Simulation summary

r2SCAN+rVV10 gives monoclinic C3H5CuN4S (P21/c, no. 14) a calculated band gap of 2.59 eV.
GW (G₀W₀@r2SCAN) gives monoclinic Sb2 Se3 (C2/m, no. 12) a calculated band gap of 0.89 eV. In the lab, Sb2 Se3 (Pnma) shows a band gap of 1.2 eV (300 K).
DFT (r2SCAN) gives orthorhombic Ag6 Au5 Pd1 (Immm, no. 71) a calculated band gap of 0.00 eV.
hybrid DFT (HSE06) gives rhombohedral Mn1 S8 Sc3 Tl3 (R-3m, no. 166) a calculated band gap of 0.22 eV.
hybrid DFT (HSE06) predicts that Y2NpN4 (Pbam) has a calculated band gap of 2.18 eV.
hybrid DFT (HSE06) predicts that Ba2Ac2S5 (Cmce) has a calculated band gap of 3.04 eV.
hybrid DFT (HSE06) gives Ce3NdY2N6 (C2/m) (remark: 4f levels left out) a calculated band gap of 0.00 eV.
hybrid DFT (HSE06) gives orthorhombic Ni1 O4 Pt1 Tl1 (Imma, no. 74) a calculated band gap of 0.00 eV.
hybrid DFT (HSE06) gives monoclinic Au1 Cu1 O2 (C2/m, no. 12) a calculated band gap of 0.00 eV.
hybrid DFT (HSE06) gives C13H15N3O3 (Cc) a calculated band gap of 4.28 eV.
hybrid DFT (HSE06) predicts that orthorhombic Ge1 Ru2 (Pnma, no. 62) has a calculated band gap of 0.00 eV.
r2SCAN+U+rVV10 predicts that monoclinic I6 Mg1 Rb1 V1 (C2, no. 5) has a calculated band gap of 1.00 eV.
hybrid DFT (HSE06) gives monoclinic C2H8INS (P21/c, no. 14) a calculated band gap of 5.12 eV.
DFT (r2SCAN) predicts that cubic Co4 Si4 Y3 (I-43m, no. 217) has a calculated band gap of 0.00 eV.
DFT (r2SCAN) predicts that tetragonal As2 La1 O8 Sr1 (I-4, no. 82) has a calculated band gap of 0.00 eV.
r2SCAN+rVV10 gives Ca2AuTe (Cmcm) a calculated band gap of 0.00 eV.
hybrid DFT (HSE06) predicts that MgPd5Se (P4/mmm) has a calculated band gap of 0.00 eV.
hybrid DFT (HSE06) gives monoclinic Ba1 Mn2 O7 Tb2 (C2/m, no. 12) (remark: 4f levels left out) a calculated band gap of 0.00 eV.
DFT (r2SCAN) gives SrIrGa3 (Cmcm) a calculated band gap of 0.00 eV.
hybrid DFT (HSE06) predicts that MgAlBO4 (Pnma) has a calculated band gap of 8.26 eV.
hybrid DFT (HSE06) gives β-Yb2Si2O7 a calculated band gap of 4.80 eV.
hybrid DFT (HSE06) gives tetragonal ordered In0.75Ga0.25Te (I-42m, no. 121) a calculated band gap of 0.13 eV.
hybrid DFT (HSE06) predicts that Hg4CdAs2I4 (P21) has a calculated band gap of 1.63 eV.
hybrid DFT (HSE06) predicts that triclinic Ba3 O8 Ti3 (P-1, no. 2) has a calculated band gap of 0.77 eV.